{"compound": "chalcopyrite ZnSiP2", "space_group": "I-42d", "method": "G0W0 from HSE06", "Eg^dir − Eg (HSE06+G0W0) [eV]": 0.00}